DFT results

a hydrogen-like model (on r2SCAN+rVV10's band mass) predicts that a Cl_Se center in cubic Y3AsSe3 (Pm-3m) (remark: a hydrogen-like estimate) has a Cl's donor level below the conduction-band bottom of 0.01 eV and a defect's deepest level, from the nearer band edge of 0.01 eV.